First-principles data

compound & symmetry & case & method & remark & top zone-centre optical mode [1/cm] \\
\hline
C2H6Br5SeTa & Cmc21 & at 4 GPa & rVV10 & without LO-TO splitting & 3112 \\
SnGe$_5$Te$_6$ & P2/m & - & PET-OMat-S (machine-learned potential) & without LO-TO splitting & 150 \\
Mg$_3$ZnO$_4$ & Pmmm & biaxial ε$_∥$ = +1%, (100) plane & DFT-PBEsol & without LO-TO splitting & 559 \\
MgHgMn2Te4 & R3m & - & MACE-MPA-0+D3(BJ) (machine-learned potential) & not the ground state; without LO-TO splitting & 256 \\
Cu2HfP2 & P-3m1 & -1.5% biaxial strain in the (0001) plane, other dimensions held & DFT-r2SCAN & without LO-TO splitting & 373 \\
ZnLuAlS$_4$ & I-4 & - & DFT-PBEsol & without LO-TO splitting & 472 \\
Mn$_2$O$_3$ & R-3 & biaxial ε$_∥$ = -3%, (0001) plane & DFT-r2SCAN & without LO-TO splitting & 639 \\
Pb$_4$H$_8$N$_2$S$_2$ & C2/c & - & rVV10 & without LO-TO splitting & 3245 \\